DFT results

Q: What does DFT-r2SCAN give for Fe_Al at the Al core of the 30° Shockley partial dislocation in aluminum arsenide (F-43m) (Burgers vector 1/6⟨112⟩, line along ⟨110⟩, glide plane (111), core structure: glide set, with its core atoms paired along the line, one defect per 16.1 Å of line) (remark: not checked against measurements; includes the potential of a charged line, which depends on the cell)?
A: The charge transition level ε(+1/0) at the dislocation core, relative to the bulk VBM is 0.99 eV.

Q: What does DFT-r2SCAN give for rhenium impurity on a silicon site at a pure-edge Lomer dislocation in silicon (Fd-3m) (Burgers vector 1/2⟨110⟩, line along ⟨110⟩, glide plane (001), core structure: 5/7 ring, one defect per 15.4 Å of line) (remark: not checked against measurements; the crystal between the cell's cores is strongly sheared)?
A: The ε(0/-1) − E_VBM in the bulk is 0.21 eV.

Q: What does DFT-r2SCAN give for S on N's site at the threading mixed (a+c) dislocation in AlN (P63mc) (Burgers vector 1/3⟨11-23⟩, line along [0001], glide plane (1-100), lowest core structure found, one defect per 10.0 Å of line) (remark: not checked against measurements)?
A: The charge transition level ε(+1/0) at the dislocation core, relative to the bulk VBM is 2.05 eV and the charge transition level ε(0/-1) at the dislocation core, relative to the bulk VBM is 2.76 eV.

Task: estimate the DFT-r2SCAN result for substitutional Cu on the Ga site at the P core of the Lomer edge dislocation in gallium(III) phosphide (F-43m) (Burgers vector 1/2⟨110⟩, line along ⟨110⟩, glide plane (001), core structure: 5/7 ring, one defect per 15.4 Å of line) (remark: not checked against measurements; the crystal between the cell's cores is strongly sheared).
Answer: ε(+1/0) − E_VBM in the bulk 0.02 eV, ε(0/-1) − E_VBM in the bulk 0.19 eV and ε(-1/-2) − E_VBM in the bulk 0.63 eV

Task: estimate the DFT-r2SCAN result for Si on the As sublattice at the Ga-terminated core of the Frank partial dislocation of vacancy character in gallium(III) arsenide (F-43m) (b = 1/3⟨111⟩, line direction ⟨110⟩, stacking fault on (111), lowest-energy core structure found, one defect per 16.0 Å of dislocation line) (remark: not checked against measurements; includes the potential of a charged line, which depends on the cell).
Answer: charge transition level ε(0/-1) at the dislocation core, relative to the bulk VBM 0.14 eV

Q: What does DFT-r2SCAN give for substitutional In on the Si site at the C core of the Lomer edge dislocation in silicon carbide (F-43m) (Burgers vector 1/2⟨110⟩, line along ⟨110⟩, glide plane (001), core structure: 5/7 ring, one defect per 12.3 Å of line) (remark: not checked against measurements; the crystal between the cell's cores is strongly sheared)?
A: The ε(0/-1) − E_VBM in the bulk is 0.29 eV.

Task: estimate the DFT-r2SCAN result for interstitial O at the Sb core of the 90° Shockley partial in GaSb (F-43m) (Burgers vector 1/6⟨112⟩, line along ⟨110⟩, glide plane (111), core structure: glide set, with the double-period reconstruction, one defect per 17.3 Å of line) (remark: not checked against measurements).
Answer: charge transition level ε(0/-2) at the dislocation core, relative to the bulk VBM 0.25 eV

Q: What does HSE06 on r2SCAN geometries give for Te_P at the P core of the 90° Shockley partial dislocation in indium(III) phosphide (F-43m) (Burgers vector 1/6⟨112⟩, line along ⟨110⟩, glide plane (111), core structure: glide set, with the double-period reconstruction, one defect per 16.7 Å of line) (remark: not checked against measurements; includes the potential of a charged line, which depends on the cell)?
A: The charge transition level ε(+1/-1) at the dislocation core, relative to the bulk VBM is 0.92 eV.

Task: estimate the HSE06 on r2SCAN geometries result for O substituting for C at the 30° Shockley partial in carbon (Fd-3m) (Burgers vector 1/6⟨112⟩, line along ⟨110⟩, glide plane (111), core structure: glide set, with its core atoms paired along the line, one defect per 10.1 Å of line) (remark: not checked against measurements).
Answer: ε(+1/0) − E_VBM in the bulk 2.06 eV, ε(0/-1) − E_VBM in the bulk 4.11 eV and ε(-1/-2) − E_VBM in the bulk 5.13 eV

Q: What does DFT-r2SCAN give for Zn-site Na at the 30° Se-core Shockley partial in zinc(II) selenide (F-43m) (b = (1/6)⟨112⟩, line along ⟨110⟩, gliding on (111), most stable core structure found, 16.0 Å of dislocation line per defect) (remark: not checked against measurements; includes the potential of a charged line, which depends on the cell)?
A: The charge transition level ε(+1/-1) at the dislocation core, relative to the bulk VBM is 1.07 eV.

Q: What does DFT-r2SCAN give for Sb-site O at the 90° Al-core Shockley partial in aluminum antimonide (F-43m) (Burgers vector 1/6⟨112⟩, line along ⟨110⟩, glide plane (111), core structure: glide set, with the double-period reconstruction, one defect per 17.5 Å of line) (remark: not checked against measurements; includes the potential of a charged line, which depends on the cell)?
A: The charge transition level ε(+1/-1) at the dislocation core, relative to the bulk VBM is 0.73 eV.

Task: estimate the DFT-r2SCAN result for Mn_B at the B core of the 30° Shockley partial dislocation in boron phosphide (F-43m) (Burgers vector 1/6⟨112⟩, line along ⟨110⟩, glide plane (111), core structure: glide set, with its core atoms paired along the line, one defect per 12.8 Å of line) (remark: not checked against measurements).
Answer: charge transition level ε(+1/0) at the dislocation core, relative to the bulk VBM 0.72 eV, ε(+1/0) − E_VBM in the bulk 0.31 eV and ε(0/-1) − E_VBM in the bulk 0.86 eV

Task: estimate the HSE06 on r2SCAN geometries result for Cu on Al's site at the P core of the 30° Shockley partial in AlP (F-43m) (Burgers vector 1/6⟨112⟩, line along ⟨110⟩, glide plane (111), core structure: glide set, with its core atoms paired along the line, one defect per 15.5 Å of line) (remark: not checked against measurements; includes the potential of a charged line, which depends on the cell).
Answer: charge transition level ε(-1/-2) at the dislocation core, relative to the bulk VBM 1.55 eV